Simulation summary

Formula & System & Functional & Remark & ⁷¹Ga QCC (C_Q) [MHz] & η$_{Q}$ \\
\hline
In-Ga-O in the amorphous phase (In:Ga at. ratio 1:5) & Ga atom (with a share of the trapped electrons; neighbours O at 1.96, 2.01, 2.02 and 2.11 Å; nearest metal Ga at 2.45 Å; 3.15 Å from the defect) at interstitial H (charge -1; as a hydroxyl; nearest metals Ga at 2.3 Å, Ga at 2.8 Å, Ga at 2.8 Å, Ga at 2.8 Å and Ga at 3.2 Å) & r²SCAN & such values missed their lab check; a learned potential made the glass; the structure isn't a minimum in HSE06; metals trap two of the electrons, and in HSE06 such forms are almost never as stable as charge +1 & -30.1 & 0.65 \\